Within LDA, Zr2Mn2Co2SnPb (P-4m2, #115) (m/n superlattice, m = 1, n = 1) (remark: not the ground state) is found to have a DOS within ~0.4 eV of EF of 1.329 states/eV per atom, a spin polarization near the Fermi level of -41.36 % and a max. atomic spin moment ms of 2.392 μ_B.
Within SevenNet-l3i5 (machine-learned potential), MoWPt4Co2 (C2/m, #12) (m/n superlattice, m = 2, n = 2) is found to have a bulk modulus of 244 GPa.
Be4IrAl (F-43m, #216) was studied in PET-OMat-S (machine-learned potential), where its E_f equals -0.59 eV per atom.
Within r²SCAN, YTaIr2Sb2 (Pmn21) is found to have a cell parameter a of 4.491 Å, a unit-cell edge length b of 9.041 Å, a c lattice constant of 6.356 Å, a ρ_calc of 11.55 g/cm^3, a mean nearest-neighbour (NN) spacing of 2.639 Å and an average bond length from Y to its 10 closest atoms of 3.066 Å.
Within PBEsol, FeCoNi3 (R3m, #160) is found to have a DOS within ~0.4 eV of EF of 1.164 states/eV per atom, a spin polarization near the Fermi level of -53.22 % and a max. atomic spin moment ms of 2.415 μ_B.
Au3InBi2 (I4/mmm) was studied in SG4 (remark: doubtful: it includes the strain energy of another functional's geometry), where its E_f equals 0.01 eV per atom.
Within HSE06+BSE, Be8CoIrAl2 (P-4m2, #115) (m/n superlattice, m = 2, n = 2) is found to have a median of the optical transition energies of 2.734 eV.
Fe4Co2MnNi (Pmmm, #47) (m/n superlattice, m = 1, n = 1) was studied in PBEsol (remark: doubtful), where its average volume per atom equals 10.6 Å3/atom.